Within DFT-PBEsol, Nb2WMo8 in C2/m (remark: without LO-TO splitting) is found to have a maximum zone-center phonon frequency (no LO-TO splitting) of 265 1/cm.

ordered Ga0.8Al0.2Sb in I-4 was studied in DFT-PBEsol (remark: without LO-TO splitting), where its maximum zone-center phonon frequency (no LO-TO splitting) equals 301 1/cm.

Within SevenNet-l3i5 (machine-learned potential), Zr3Mn2Zn in P4/mmm (remark: without LO-TO splitting) is found to have a maximum zone-center phonon frequency (no LO-TO splitting) of 233 1/cm.

Within MACE-MPA-0 (machine-learned potential), SrScAs in I4/mmm (remark: without LO-TO splitting) is found to have a maximum zone-center phonon frequency (no LO-TO splitting) of 172 1/cm.

Within MACE-MPA-0 (machine-learned potential), IrInO4 in I41md (remark: without LO-TO splitting) is found to have a maximum zone-center phonon frequency (no LO-TO splitting) of 687 1/cm.

Within PET-MAD-S 1.6 (machine-learned potential), NaICl2 in P63/mmc (remark: without LO-TO splitting) is found to have a maximum zone-center phonon frequency (no LO-TO splitting) of 281 1/cm.

Within SevenNet-l3i5 (machine-learned potential), Y8ZnAl2 in C2/m (remark: doubtful: it relaxed to a cell whose proportions differ from the given one's by over 8%; without LO-TO splitting) is found to have a maximum zone-center phonon frequency (no LO-TO splitting) of 225 1/cm.

Within PET-OMAD-S (machine-learned potential), GaAl4P2As3 in R3m (remark: without LO-TO splitting) is found to have a maximum zone-center phonon frequency (no LO-TO splitting) of 437 1/cm.